DFT results

## Pb4Br4I3Cl (No. 8)
rSCAN results
remark: doubtful: it includes the strain energy of another functional's geometry
enthalpy of mixing ΔH_mix from the P21/m end members PbBrI and PbBrCl: 11.82 meV/atom

## ZrGe (No. 63)
WC results
DOS within ~0.2 eV of E_F: 0.356 states/eV per atom
average band velocity magnitude at E_F: 3.923 10⁵ m/s